DFT results

At the GLLB-SC level, trigonal PbCd2Te3 (P3m1) shows an electron effective mass m* of 0.20 m_0.
According to SevenNet-l3i5 (machine-learned potential), hexagonal PtCu15 (P-6m2) has a stiffness matrix element C44 of 39.89 GPa, a Poisson's ratio from the Hill-averaged bulk and shear moduli of 0.374, a polycrystalline P-wave velocity of 4.679 km/s, a transverse elastic wave velocity in the polycrystal of 2.096 km/s and a ΘD (elastic) of 306.6 K.
According to PET-OMat-S (machine-learned potential), tetragonal Cr8N (P42/mnm) has a frequency of the lowest Γ-point optical mode (negative values denote imaginary frequencies) of 115.4 cm-1.
According to optB88-vdW, trigonal AuNi2InSn4 (P-3m1) ((11-20)-plane biaxial strain: -1%) has a near-Fermi-level density of states (DOS, window half-width ≈ 0.2 eV) of 0.417 states/eV per atom.
At the r2SCAN meta-GGA level, orthorhombic VHf2NbO8 (Cmm2) shows a lattice constant a of 6.690 Å, a b-axis length of 6.728 Å, a c of 6.269 Å, a density of 7.401 g/cm3 and an average nearest-neighbor distance ⟨dNN⟩ of 2.007 Å.
According to GGA-PBEsol, tetragonal Co2Pd2Pt (I4mm) (at the lattice parameters of Co2Pd2Ni) has a total magnetic moment per atom of 0.83 μ_B/atom.
At the r2SCAN meta-GGA level, Ir3Co4Rh (P4mm) (at 6 GPa) shows a near-Fermi-level density of states (DOS, window half-width ≈ 0.2 eV) of 1.036 states/eV per atom, a spin polarisation near the Fermi level of -33.34 % and a largest atomic spin magnetic moment of 2.002 μ_B.
At the PBEsol+DMFT level, orthorhombic CoNiInSb (Pmma) ((100)-plane biaxial strain: -1.5%) shows a calculated band gap of 0.00 eV.
At the PET-MAD-S 1.6 (machine-learned potential) level, rhombohedral HgZn6Se7 (R3m) shows a stiffness matrix element C44 of 23.05 GPa, a Poisson's ratio from the Hill-averaged bulk and shear moduli of 0.305, a polycrystalline P-wave velocity of 4.014 km/s, a transverse elastic wave velocity in the polycrystal of 2.127 km/s and a ΘD (elastic) of 246.7 K.
According to DFT-LDA, rhombohedral BeZn3Te3S (R3m) has a hole effective mass (harmonic mean over directions) of 0.276 m_0.
According to r2SCAN meta-GGA, A15 Nb3Sn (Pm-3n) (remark: doubtful: the cell is unstable against strain in DFT) has a stiffness matrix element C11 of 105.1 GPa, a stiffness matrix element C12 of 203.0 GPa and a stiffness matrix element C44 of 1.07 GPa. Experimentally, it has a C11 of 253.8 GPa (single crystal, 300 K, 24.5 at.% Sn, ultrasonic), a C12 of 112.4 GPa (A15, single crystal) and a C44 of 39.6 GPa (single crystal, 300 K, 24.5 at.% Sn, ultrasonic).
According to r2SCAN+D3(BJ)-ATM, triclinic C14H4S12 (P-1) (+2.4% biaxial strain parallel to (010), zero out-of-plane strain) has a calculated direct band gap of 1.321 eV.
According to GGA-PBEsol, trigonal Ce2AgAuSi2 (P3m1) (uniaxial [1-100] strain of -1.5%) has an average transverse strain of 0.644 %.
At the GGA-PBEsol level, monoclinic ordered In0.6Al0.2Ga0.2P0.2As0.8 (C2) ((100)-plane biaxial strain: -1.5%) shows an average volume per atom of 25.0 Å³ per atom.
According to r2SCAN-L, orthorhombic V2CuGa (Ama2) (remark: doubtful) has a near-Fermi-level density of states (DOS, window half-width ≈ 0.2 eV) of 0.909 states/eV per atom.
According to HSE06 hybrid DFT, tetragonal Sr2Ca2AsBiO (I4mm) ((110)-plane biaxial strain: -3%) has a calculated band gap of 1.45 eV.
According to OFR2, alpha-SnSe (Pnma) (+2.25% shear strain between [010] and [001]) has a hole effective mass (harmonic mean over directions) of 0.317 m_0. Measurements on unstrained SnSe (orthorhombic, Pnma) find a hole mass of 0.15 m_e (density-of-states).
At the GGA-PBEsol level, RhCo4 (I4/m) shows an average volume per atom of 11.2 Å³ per atom.
At the PET-OMat-S (machine-learned potential) level, TaMoIr2Co4 (Cmmm) shows a B0 of 255 GPa.
According to DFT-LDA, Na2TlInBr4 (Imma) has a hole effective mass (harmonic mean over directions) of 1.865 m_0.
According to OFR2, AgNaIn2Se4 (I-42m) has an average volume per atom of 28.4 Å³ per atom.
At the HSE06 hybrid DFT level, In6N5As (P31m) (-2.4% uniaxial strain along [11-20]) shows a calculated direct band gap of 0.273 eV.
According to optB88-vdW, triclinic C2H8Cl2N4S2Zn (P-1) (remark: doubtful: it includes the strain energy of another functional's geometry) has a formation energy of -0.44 eV atom⁻¹.
According to HSE06 hybrid DFT, trigonal MgMoF6 (P-31c) has an average volume per atom of 13.2 Å³ per atom.